{"formula": "monoclinic NiPtMnCo₂Fe₅", "sg": "Pm, monoclinic", "xc": "r2SCAN", "remark": "doubtful: it includes the strain energy of another functional's geometry", "formation enthalpy [eV/atom]": -0.1}
{"formula": "CsTlIF2", "sg": "Imm2", "xc": "PET-MAD-S 1.6 (machine-learned potential)", "formation enthalpy [eV/atom]": -2.0}